Simulation summary

Q: What does ωB97M-V//ωB97X-D3(BJ) give for WF$_{3}$Cl⁻ formation by gas-phase elimination of atomic F from WF$_{4}$Cl⁻ (remark: not checked against measurements)?
A: The 0 K dissociation energy is 5.08 eV.

Q: What does PBEsol + transition-state theory with r²SCAN vibrations give for the Cu adatom on Al-terminated θ-CuAl2(110) (lowest-energy displacement pattern found for the top atoms in the termination's own unit cell) (remark: the same calculation in r2SCAN missed its lab check on pure metals' adatoms)?
A: The log10 of the [1$\bar{1}$1]-direction defect diffusion coefficient in cm²/s at 300 °C is -7.5, the log10(δD_s / cm³ s⁻¹) at 100 °C along [1$\bar{1}$1], stoichiometric crystal is -26.0, the log10(δD_s / cm³ s⁻¹) at 300 °C along [1$\bar{1}$1], stoichiometric crystal is -20.6 and the log10(δD_s / cm³ s⁻¹) at 400 °C along [1$\bar{1}$1], stoichiometric crystal is -19.1.

Q: What does transition-state theory on rev-vdW-DF2//r²SCAN+rVV10 give for the reaction [C4H10O3P]H* + MoCl5 → [C4H10O3P]MoCl4* + HCl at a full inhibitor layer of butylphosphonic acid (bound by BuPO3H2 → PC4H10O3* + ½ H2; 5.7 per nm²) on clean (0001) facet of Ru (surface cell area 1.57 nm², p = 10 Pa) (remark: not checked against measurements; each molecule is taken to wait as the bound ion; from a constrained structure, not a true saddle; the adsorbed precursor is ionized, so this holds only at about one per cell; the reference layer relaxed to a lower form; with estimated vibrations)?
A: The activation energy for reaction out of the adsorbed state from the Arrhenius equation at 400 °C is 4.35 eV and the base-10 logarithm of the unimolecular rate constant from the adsorbed state in s⁻¹ at 400 °C is -21.2.

Q: What does scalar-relativistic CCSD(T) give for a neutral Mg atom interacting with a neutral Tl atom in vacuum (lowest-energy state found, classical scattering from the repulsive branch, as a function of c.m. collision energy) (remark: not checked against measurements)?
A: The σ$_{MT}$(E = 100 eV) is 4.08 Å², the σ$_{MT}$(E = 300 eV) is 2.49 Å² and the σ$_{MT}$(E = 1000 eV) is 1.27 Å².

Task: estimate the r2SCAN result for an O atom (bonded to 3 In and 1 Ga; to 3 In without the defect; 2.81 Å from the defect) at interstitial H (charge +1; as a hydroxyl; nearest metals In at 2.5 Å, In at 2.7 Å, In at 2.7 Å, Ga at 2.7 Å and Ga at 2.8 Å) in amorphous InGaZnO4 (remark: not checked against measurements; a learned potential made the glass; without the cell's charged background, about 0.2 eV higher per unit of positive charge; with the core hole its sign may differ).
Answer: initial-state O 1s core-level binding energy shift relative to the O average in the defect-free film 0.17 eV and initial-state O 1s core-level binding energy shift relative to the same atom in the defect-free structure 0.48 eV

Q: What does a collision-limit estimate on CCSD(T)//PBE0-D3(BJ) give for the gas-phase reaction Nb(NtBu)Et3 → Nb(NtBu)Et2 + Et (remark: not checked against measurements)?
A: The log₁₀ of the upper-bound high-pressure-limit rate coefficient in s⁻¹ at 200 °C is -10.7, the log₁₀ of the upper-bound high-pressure-limit rate coefficient in s⁻¹ at 300 °C is -5.4 and the log₁₀ of the upper-bound high-pressure-limit rate coefficient in s⁻¹ at 400 °C is -1.7.

Q: What does r²SCAN+rVV10 give for one Rh atom on suspended single-layer 1H-MoS$_{2}$ with one O substituting for S on the upper side (as adsorbed, bottom-side approach) (remark: this method missed its lab check)?
A: The out-of-plane position relative to the sheet center plane is -2.74 Å.

Q: What does ωB97M-V//ωB97X-D3(BJ) give for the gas-phase dissociative ionization e⁻ + B(allyl)Cl2 → BCl2⁺ + allyl + 2 e⁻ (remark: not checked against measurements)?
A: The reaction threshold energy from thermochemistry at 0 K is 11.09 eV.

Task: estimate the r²SCAN+rVV10//PBE0-D3(BJ) result for the gas-phase reaction Cu(iPr-amd) → Cu + iPr-amd (iPr-amd: N,N'-diisopropylacetamidinate) (remark: not checked against measurements).
Answer: molar reaction enthalpy at 298 K 262.7 kJ mol⁻¹

Q: What does CCSD(T)//ωB97X-D3(BJ) give for the gas-phase dissociative electron attachment e⁻ + SiFBrI2 → SiFBrI⁻ + I (remark: not checked against measurements)?
A: The reaction threshold energy from thermochemistry at 0 K is -0.04 eV.

Q: What does r²SCAN+rVV10 give for WOCl$_{4}$ on clean anatase TiO$_{2}$(101) (intact molecule, surface coverage 0.86 nm^-2) (remark: partly dissociated, with a bond stretched by over 18%; at best metastable, as a reacted form is lower in r2SCAN+rVV10)?
A: The q$_{ads}$ (Bader, net) is -0.15 e and the adsorption-induced change in vacuum level, ΔE$_{vac}$ is 0.60 eV.

Q: What does HSE06 on r²SCAN+rVV10 geometries give for AlN:Mg,O (rock salt, Mg cation fraction 8.33%, O anion fraction 8.33%) (zero stress, one Al$_{44}$Mg$_{4}$N$_{44}$O$_{4}$ special quasirandom structure (SQS)) (remark: this method missed its lab check)?
A: The calculated bandgap energy (counting any defect levels) is 5.96 eV.

Task: estimate the r2SCAN result for an O atom (bonded to 1 In, 1 Ga and 2 Zn at 1.85 to 2.11 Å) in amorphous InGaZnO_x (In/Ga/Zn molar ratio 5/1/6) (undefected host, quenched structure no. 4) (remark: such values missed their lab check; a learned potential made the glass).
Answer: ¹⁷O quadrupolar coupling constant C_Q 2.89 MHz and electric field gradient asymmetry parameter 0.73

Task: estimate the rev-vdW-DF2//r²SCAN+rVV10 result for single-layer MoS$_{2}$ with 2.9 adsorbed Cl atoms per nm² (cell area 1.40 nm²) (remark: a rebuilt layer, which a real surface needn't reach; this coverage is unstable against its neighbours, or a lower structure was missed).
Answer: shift of the vacuum level from the unmodified surface, relative to the potential deep in the slab 0.31 eV

Task: estimate the r²SCAN+rVV10//rev-vdW-DF2 result for OH adlayer on the Si-terminated Mo$_{3}$Si (110) facet (A = 1.35 nm²) (remark: not checked against measurements; the surface itself rearranges).
Answer: average formation energy per adsorbate with respect to H$_{2}$O and H$_{2}$ gases, 11.8 adsorbates/nm² -0.93 eV, average formation energy per adsorbate with respect to H$_{2}$O and H$_{2}$ gases, 14.8 adsorbates/nm² -0.83 eV and average formation energy per adsorbate with respect to H$_{2}$O and H$_{2}$ gases, 20.7 adsorbates/nm² -0.65 eV

Q: What does PBEsol + Boltzmann transport with a constant relaxation time give for Sc$_{2}$BC$_{2}$ (I4/mmm) (relaxed using the r2SCAN functional) (remark: the same calculation in r2SCAN missed its lab check on Hall coefficients for a constant mean free path; a component's sign depends on the scattering that is assumed)?
A: The weak-field ordinary Hall coefficient at 295 K with the magnetic field along the a axis is -0.350 ×10⁻¹⁰ m³/C, the ordinary Hall resistivity per unit field ρ$_{H}$/B at 295 K for weak B along c (negative for electron-like conduction) is 1.79 ×10⁻¹⁰ m³/C and the direction-averaged initial slope dρ_H/dB of the ordinary Hall resistivity at 295 K (negative if electron-like) is 0.363 ×10⁻¹⁰ m³/C.